Computed values

Crystal; Space group; System; Method; Remark; Result
Mn2FeAl; P4/mmm; -; GGA-PBEsol; -; total magnetic moment per atom 1.34 μB per atom
MgZnO2; I41/amd; -0.8% uniaxial strain along [001]; GGA-PBEsol; -; volume 9.5 Å^3/atom
orthorhombic MnPt₅; Cmmm, orthorhombic; ε_biax = +2% in the (010) plane, all other strains zero; SCAN+rVV10; -; "density of states within about 0.2 eV of the Fermi energy 0.781 states/eV per atom; spin polarisation in the vicinity of the Fermi level 20.41 %; largest local spin magnetic moment μ_spin 4.143 μB"
chalcopyrite AgAlSe₂; -; -; PET-OMAD-S (machine-learned potential); -; "elastic stiffness c44 11.45 GPa; polycrystalline Poisson's ratio ν (Hill average) 0.397; longitudinal sound velocity v_l (polycrystalline) 3.897 km s⁻¹; polycrystalline transverse sound velocity 1.611 km s⁻¹; θ_D from the mean sound velocity 188.0 K"
CsKLi2Te2; P-3m1; -; PET-OMAD-S+D3(BJ) (machine-learned potential); without LO-TO splitting; maximum zone-center phonon frequency (no LO-TO splitting) 294 cm^-1
orthorhombic ordered ZnS₀.₄Se₀.₆; Imm2, orthorhombic; -2.4% [010] uniaxial strain; r²SCAN; -; "unit-cell parameter a 3.926 Å; unit-cell parameter b 19.17 Å; c-axis lattice parameter 5.631 Å; density 4.921 g/cm³; mean nearest-neighbor separation 2.363 Å; shortest center-to-vertex distance in the S coordination polyhedron 2.321 Å"
cubic InNiSb; F4̄3m, cubic; -; r2SCAN+rVV10; -; E_f -0.19 eV/atom
cubic Mg₃AsCl₃; Pm3̄m, cubic; -; r2SCAN+D3(BJ); -; E_f -1.66 eV/atom